Formula & Symmetry & Theory & Result \\
\hline
rhombohedral Au₂In₃Sb & No. 160 & PET-OMAD-S (machine-learned potential) & volume 23.9 Å^3/atom \\
Pb4SeTe3 & P4/mmm & DFT-r2SCAN & theoretical smallest valence-to-conduction band gap at the same k-point 0.648 eV \\
CdScSe2 & R-3m & DFT-HSE06 & single-crystal elastic constant C13 24.70 GPa; single-crystal elastic constant C33 83.14 GPa; single-crystal elastic constant C44 16.43 GPa; Poisson's ratio (Voigt–Reuss–Hill average) 0.285; longitudinal wave velocity of the polycrystalline aggregate 3.689 km/s; transverse acoustic velocity vT in polycrystalline form 2.022 km/s \\
InBN2 & P-4m2 & PBEsol on HSE06 bands + SOC & 300 K electron mobility averaged over x, y and z 703.2 cm²/Vs; μe,ab (300 K) 724.3 cm²/Vs; c-axis electron mobility at 300 K 661.0 cm²/Vs; hole mobility at 300 K averaged over x, y and z 81.73 cm²/Vs; basal-plane hole mobility at 300 K 83.91 cm²/Vs; mobility of holes in the c direction at 300 K 77.37 cm²/Vs \\